Calculated properties

crystal	space group	case	functional	result
WSSe	R3m	2D sheet, thickness of 2 layers	PBE+D3(BJ)	average nearest-neighbor distance ⟨d_NN⟩ 2.454 angstrom; thickness t measured between outermost atomic centres 9.473 angstrom; average layer-to-layer distance 6.211 angstrom
RuNi	P4/mmm	(110) slab, 5.5 Å thick	DFT-PBE	average nearest-neighbor distance ⟨d_NN⟩ 2.538 angstrom; slab thickness d between the centres of the outermost atoms 3.560 angstrom; minimum interatomic distance 2.528 angstrom
ZrNiAl	P-62m	(10-10) slab, 11.9 Å thick	DFT-PBE	average nearest-neighbor distance ⟨d_NN⟩ 2.557 angstrom; slab thickness d between the centres of the outermost atoms 10.51 angstrom; minimum interatomic distance 2.451 angstrom
ordered In0.5Ga0.5Te	-	2D sheet	DFT-r2SCAN	average nearest-neighbor distance ⟨d_NN⟩ 2.647 angstrom; thickness t measured between outermost atomic centres 5.288 angstrom; cell parameter a 4.201 angstrom; cell parameter along the b axis 7.298 angstrom; average bond length from In to its 4 closest atoms 2.792 angstrom; average bond length from Ga to its 4 closest atoms 2.665 angstrom
Ir2B3	C2/m	(100) slab, 5.2 Å thick	DFT-PBE	average nearest-neighbor distance ⟨d_NN⟩ 1.964 angstrom; slab thickness d between the centres of the outermost atoms 3.829 angstrom; minimum interatomic distance 1.789 angstrom
ordered Ca0.25Sr0.75	Pm-3m	(111) slab, 13.6 Å thick	DFT-PBE	average nearest-neighbor distance ⟨d_NN⟩ 4.061 angstrom; slab thickness d between the centres of the outermost atoms 10.10 angstrom; minimum interatomic distance 4.030 angstrom
InAlPAs	R3m	(11-20) surface, 4.1 Å film	DFT-PBE	average nearest-neighbor distance ⟨d_NN⟩ 2.410 angstrom; slab thickness d between the centres of the outermost atoms 2.898 angstrom; minimum interatomic distance 2.312 angstrom
In2Sn	C2/m	(010) surface, 8.4 Å film	DFT-PBEsol	average nearest-neighbor distance ⟨d_NN⟩ 3.197 angstrom; slab thickness d between the centres of the outermost atoms 6.428 angstrom; minimum interatomic distance 3.159 angstrom
beta-tin-type InSb	I-4m2	(100) surface, 11.6 Å film	DFT-PBEsol	average nearest-neighbor distance ⟨d_NN⟩ 3.014 angstrom; slab thickness d between the centres of the outermost atoms 9.377 angstrom; minimum interatomic distance 3.011 angstrom
alpha-SnO	-	2D sheet, 1L	r²SCAN+rVV10	average nearest-neighbor distance ⟨d_NN⟩ 2.221 angstrom; thickness t measured between outermost atomic centres 2.364 angstrom; cell parameter a 3.760 angstrom
B20 CoSi	-	(001) slab, 8.8 Å thick	DFT-PBEsol	average nearest-neighbor distance ⟨d_NN⟩ 2.289 angstrom; slab thickness d between the centres of the outermost atoms 7.280 angstrom; minimum interatomic distance 2.267 angstrom
Sb2SeTe2	R3m	2D sheet, 1L	r²SCAN+D3(BJ)	average nearest-neighbor distance ⟨d_NN⟩ 2.947 angstrom; thickness t measured between outermost atomic centres 7.255 angstrom; cell parameter a 4.177 angstrom
VNbN2	P-6m2	(11-20) slab, 4.3 Å thick	DFT-PBEsol	average nearest-neighbor distance ⟨d_NN⟩ 1.988 angstrom; slab thickness d between the centres of the outermost atoms 2.811 angstrom; minimum interatomic distance 1.909 angstrom
theta-TaN	-	(11-20) slab, 5.9 Å thick	DFT-PBEsol	average nearest-neighbor distance ⟨d_NN⟩ 2.102 angstrom; slab thickness d between the centres of the outermost atoms 4.179 angstrom; minimum interatomic distance 2.045 angstrom
BiSbTe3	R3m	sheet, 3 layers	PBE+D3(BJ)	average nearest-neighbor distance ⟨d_NN⟩ 3.053 angstrom; thickness t measured between outermost atomic centres 27.54 angstrom; average layer-to-layer distance 10.05 angstrom
MgAl2N2	R-3m	(11-20) slab, 7.6 Å thick	DFT-PBE	average nearest-neighbor distance ⟨d_NN⟩ 1.928 angstrom; slab thickness d between the centres of the outermost atoms 6.057 angstrom; minimum interatomic distance 1.816 angstrom
PdPtS2	Pmm2	(110) slab, 12.1 Å thick	DFT-PBEsol	average nearest-neighbor distance ⟨d_NN⟩ 2.273 angstrom; slab thickness d between the centres of the outermost atoms 10.34 angstrom; minimum interatomic distance 2.225 angstrom
Sc2CS	P3m1	(11-20) surface, 5.7 Å film	DFT-PBE	average nearest-neighbor distance ⟨d_NN⟩ 2.161 angstrom; slab thickness d between the centres of the outermost atoms 4.333 angstrom; minimum interatomic distance 1.980 angstrom
Li5NCl2	R-3m	(11-20) slab, 5.4 Å thick	DFT-r2SCAN	average nearest-neighbor distance ⟨d_NN⟩ 2.098 angstrom; slab thickness d between the centres of the outermost atoms 5.104 angstrom; minimum interatomic distance 1.860 angstrom
FeB-type HfSi	Pnma	(100) slab, 13.6 Å thick	DFT-PBEsol	average nearest-neighbor distance ⟨d_NN⟩ 2.546 angstrom; slab thickness d between the centres of the outermost atoms 12.02 angstrom; minimum interatomic distance 2.418 angstrom
monoclinic Ga2S3	Cc	(010) surface, 6.6 Å film	DFT-PBE	average nearest-neighbor distance ⟨d_NN⟩ 2.283 angstrom; slab thickness d between the centres of the outermost atoms 5.081 angstrom; minimum interatomic distance 2.213 angstrom
HfTaN2	P-6m2	(11-20) surface, 9.0 Å film	DFT-PBEsol	average nearest-neighbor distance ⟨d_NN⟩ 2.126 angstrom; slab thickness d between the centres of the outermost atoms 7.558 angstrom; minimum interatomic distance 2.011 angstrom
Bi2Sb4Te9	C2/m	sheet, 2 layers	PBE+D3(BJ)	average nearest-neighbor distance ⟨d_NN⟩ 3.031 angstrom; thickness t measured between outermost atomic centres 17.59 angstrom; average layer-to-layer distance 10.10 angstrom
SnPbSe2	-	2D sheet	DFT-PBEsol	average nearest-neighbor distance ⟨d_NN⟩ 2.744 angstrom; thickness t measured between outermost atomic centres 2.818 angstrom; cell parameter a 6.073 angstrom; cell parameter along the b axis 6.075 angstrom; average bond length from Sn to its 5 closest atoms 2.970 angstrom; average bond length from Pb to its 5 closest atoms 2.990 angstrom
InGaAlSb3	P3m1	(11-20) slab, 4.4 Å thick	DFT-PBEsol	average nearest-neighbor distance ⟨d_NN⟩ 2.652 angstrom; slab thickness d between the centres of the outermost atoms 3.082 angstrom; minimum interatomic distance 2.607 angstrom
B19 WIr	Pmma	(100) slab, 8.9 Å thick	DFT-r2SCAN	average nearest-neighbor distance ⟨d_NN⟩ 2.631 angstrom; slab thickness d between the centres of the outermost atoms 6.622 angstrom; minimum interatomic distance 2.623 angstrom
rutile MgF2	P42/mnm	(001) surface, 6.0 Å film	DFT-r2SCAN	average nearest-neighbor distance ⟨d_NN⟩ 1.891 angstrom; slab thickness d between the centres of the outermost atoms 4.671 angstrom; minimum interatomic distance 1.869 angstrom
SrAl4	I4/mmm	(100) slab, 11.0 Å thick	DFT-r2SCAN	average nearest-neighbor distance ⟨d_NN⟩ 2.795 angstrom; slab thickness d between the centres of the outermost atoms 9.143 angstrom; minimum interatomic distance 2.614 angstrom
Hf2ZrCN2	P-3m1	(10-10) slab, 11.3 Å thick	DFT-PBE	average nearest-neighbor distance ⟨d_NN⟩ 2.180 angstrom; slab thickness d between the centres of the outermost atoms 9.923 angstrom; minimum interatomic distance 2.026 angstrom
WMoS3Se	Cm	sheet, 1 layer	r²SCAN+D3(BJ)	average nearest-neighbor distance ⟨d_NN⟩ 2.420 angstrom; thickness t measured between outermost atomic centres 3.268 angstrom; cell parameter a 3.207 angstrom; cell parameter along the b axis 5.546 angstrom
MnS2	Fd-3m	(001) slab, 7.0 Å thick	DFT-PBEsol	average nearest-neighbor distance ⟨d_NN⟩ 2.233 angstrom; slab thickness d between the centres of the outermost atoms 4.624 angstrom; minimum interatomic distance 2.185 angstrom
TiSi	Cmmm	(010) slab, 12.3 Å thick	DFT-PBEsol	average nearest-neighbor distance ⟨d_NN⟩ 2.624 angstrom; slab thickness d between the centres of the outermost atoms 10.42 angstrom; minimum interatomic distance 2.623 angstrom